Calculations on a pair made of a Ga-site vacancy and the H interstitial (V_Ga–H_i) in IGZO [#10] (Ga and Zn ordered in rows, charge -2, atom: O with 1 Ga at 1.81 Å and 2 Zn at 1.90 to 2.02 Å, 2.1 Å from the defect) with r²SCAN yield a ground-state q_Bader(O) of -1.27 e and a Δq_Bader(O) relative to the pristine bulk of 0.03 e.